Computed values

GGA-PBEsol run on Pd4AuIn3 [#123] finished: density of states N(E) averaged over approximately EF ± 0.4 eV = 0.353 states/eV per atom